Computed values

We ran DFT (PBE) on Rb3GdI6 (space group P21/c) and found that its density is 3.82 g/cm³, its energy above competing phases is -12 meV/atom and its cohesive energy is 2.89 eV/atom.
When K6Pb (space group R-3) is calculated with r2SCAN meta-GGA, the density is 1.55 g/cm³ and the cohesive energy is 1.17 eV/atom.
We ran r2SCAN+rVV10 on orthorhombic PbPtTe (space group Pca2₁) and found that its density is 12.07 g/cm³, its energy above competing phases is 5 meV/atom, its cohesive energy is 4.32 eV/atom and its states at Fermi level is 0.16 per eV per atom.
We ran HSE06 hybrid DFT on half-Heusler InLiSn and found that its calculated band gap is 0.12 eV.
We ran r2SCAN+rVV10 on cubic Ga₅Ni₄Ta₃ (space group P4̄3m) and found that its energy of formation is -0.28 eV/atom.
When triclinic As₂SSe (space group P1) is calculated with HSE06 hybrid DFT, the calculated band gap is 1.28 eV.
When monoclinic ClI₃Th (space group P2₁/c) is calculated with HSE06 hybrid DFT, the calculated least direct gap is 3.17 eV.
When monoclinic InO₄Pa (space group P2/c) is calculated with DD-r2SCANH with spin-orbit coupling, the calculated band gap is 5.00 eV.